Calculated properties

Task: estimate the MACE-MPA-0 (machine-learned potential) result for a Cr(Fe) center (site 2 of 2) in tetragonal Al4Fe3Mn (P4/mmm) (substituted fraction x = 1/12).
Answer: substitution energy 0.8 eV

Task: estimate the DFT (PBEsol) result for monoclinic Sn4Ni2Ca3 (C2/m).
Answer: average DOS within approximately ±0.2 eV of the Fermi level 0.552 states/eV per atom, Hill shear modulus 26.21 GPa, Young's modulus E in the Hill approximation 68.50 GPa, Hill-averaged Poisson ratio 0.307, longitudinal wave speed cL in a polycrystal 4.066 km/s and polycrystalline shear wave velocity 2.147 km/s